Simulation summary

- orthorhombic Au2HgP2 [Cmcm, #63]: HSE06 calculated band gap 0.00 eV